Calculated properties

When BiCu2Sr2Sb (P-4m2) is calculated with PBEsol, the formation energy is -0.5 eV/atom. We ran r²SCAN on ZrHfSr2P4 (P-1) and found that its formation energy is -1.2 eV/atom. When GaAu3Sr (P4/nmm) is calculated with HSE06, the formation energy is -0.6 eV/atom. When Zr8Ir5RhMn2 (Cm) is calculated with r²SCAN (remark: doubtful), the formation energy is -0.7 eV/atom. We ran PET-OMat-S (machine-learned potential) on Al3PdCo2Zr3 (P-62m) and found that its formation energy is -0.6 eV/atom. We ran vdW-DF-cx on IrLaBa2O6 (C2/m) (remark: doubtful: it includes the strain energy of another functional's geometry) and found that its formation energy is -2.6 eV/atom. When Al3Ga3In2P8 (P3m1) is calculated with r²SCAN, the formation energy is -0.5 eV/atom. When Zn6Te5Se (C2/m) is calculated with LDA, the formation energy is -0.2 eV/atom.